Calculated properties

Ba2Ta2O7 in Cmcm, Cs substituting for Ba (12-fold site), 1 in 8 by r2SCAN -> cell parameter a 4.050 Å, b-axis lattice constant 27.22 Å, c lattice constant 5.903 Å, doped-site bond distance d_avg, averaged over the 12 nearest neighbours 2.935 Å, atomic volume change ΔΩ/Ω0 0.027 %
Sr2Ag2In in P4/mbm by r2SCAN -> cell parameter a 8.185 Å, c lattice constant 4.302 Å, density 5.828 g/cc, mean nearest-neighbour (NN) spacing 3.023 Å, minimum distance between any two atoms 2.785 Å
Ge₅Si₇ in Pm, B_Si center (site 3 of 7), 1 in 14 by r2SCAN -> cell parameter a 5.450 Å, b-axis lattice constant 3.862 Å, c lattice constant 11.63 Å, doped-site bond distance d_avg, averaged over the 4 nearest neighbours 2.096 Å, atomic volume change ΔΩ/Ω0 -3.670 %
ordered NaNbSe₁.₅Te₀.₅ in Cm by PBEsol -> cell parameter a 6.182 Å, b-axis lattice constant 3.570 Å, c lattice constant 15.27 Å, density 5.877 g/cc, mean nearest-neighbour (NN) spacing 2.708 Å, average distance from Nb to its 6 nearest neighbors 2.653 Å